C16H6F4N2O2 (space group P21/c) (at 4 GPa) was studied in LDA, where its calculated E_gap equals 0.9 eV.
Within r2SCAN+D3(BJ), PbSeS (space group P-4m2, No. 115) (remark: doubtful: it relaxed to a cell whose proportions differ from the given one's by over 8%) is found to have a calculated E_gap of 0.0 eV.
PdAlSn (space group R3m) was studied in LDA, where its calculated E_gap equals 0.0 eV.
Ga2AlN2As (space group P63mc, No. 186) was studied in HSEsol, where its calculated E_gap equals 0.0 eV.
Within vdW-DF-cx, Ni2Se (space group Cmcm, No. 63) is found to have a calculated E_gap of 0.0 eV.
Mn2Cl2BrI (space group Cm, No. 8) (uud state) was studied in B3PW91, where its calculated E_gap equals 3.4 eV.
NaC2N3 (space group Pnma, No. 62) (lattice parameters set to AgC2N3 values) was studied in LC-ωPBE, where its calculated E_gap equals 11.0 eV.
Within AM05, Nb3Ru5Ni4 (space group Pmmm, No. 47) (under biaxial strain of -3% in the (100) plane, other dimensions fixed) is found to have a calculated E_gap of 0.0 eV.
RuCoCuAl (space group P4mm, No. 99) (+6.75% shear, axes [001] and [110]) was studied in HSE12s, where its calculated E_gap equals 0.0 eV.
ordered SnS0.2Te0.8 (space group Imm2, No. 44) was studied in N12 (remark: doubtful: the gap is so narrow that the bands may be crossed or inverted), where its calculated E_gap equals 0.1 eV.
Within vdW-DF-cx, HfRh5 (space group Cmmm, No. 65) ((100) in-plane biaxial strain of +1.5%) is found to have a calculated E_gap of 0.0 eV.
Within r2SCAN+rVV10, Sr2SnMg2Se5 (space group I4mm, No. 107) is found to have a calculated E_gap of 0.9 eV.
AgGaP2Se6 (space group P-31c) (+1% biaxial strain in the (0001) plane) was studied in HSE06+D3, where its calculated E_gap equals 1.4 eV. In experiments on unstrained AgGaP2Se6 (α, orthorhombic, Pbca), the band gap is 2.6 eV.
Within HSE06, Ta7Ni (space group Im-3m, No. 229) is found to have a calculated E_gap of 0.0 eV.
TiVO4 (space group I41md, No. 109) (+2% strain applied along the [100] axis) was studied in PBEsol, where its calculated E_gap equals 0.0 eV.
Within HSEsol+SOC, Ba5Ga5Sn (space group P-6m2) (+1.2% biaxial strain in the (0001) plane) is found to have a calculated E_gap of 0.0 eV.
Within TASK, Mn3Al4 (space group I4/mmm, No. 139) is found to have a calculated E_gap of 0.0 eV.
BaRu2SiP (space group I4mm, No. 107) (under uniaxial strain of -3% in the [001] direction, other dimensions fixed) was studied in r2SCAN, where its calculated E_gap equals 0.0 eV.
Within HSE06, K2NaLaF6 (space group I4/m, No. 87) ((001) in-plane biaxial strain of -0.75%) is found to have a calculated E_gap of 8.2 eV.
Within HSE06, CaSnBi2O8 (space group Cmm2, No. 35) is found to have a calculated E_gap of 1.0 eV.
Within r2SCAN, UBi2O6 (space group P-3m1) (+0.5% biaxial strain in the (0001) plane) is found to have a calculated E_gap of 1.6 eV.
Rb5RhSO2 (space group P4/mmm, No. 123) was studied in DD-r2SCANH, where its calculated E_gap equals 3.7 eV.
Within HSE06, Sr6Ca6SnSi5 (space group P-6) (+1.5% biaxial strain in the (0001) plane, other dimensions held) is found to have a calculated E_gap of 0.4 eV.
Within HSE06, Ti4CrN4 (space group I4/m, No. 87) (under biaxial strain of +3.6% in the (001) plane, other dimensions fixed) is found to have a calculated E_gap of 0.0 eV.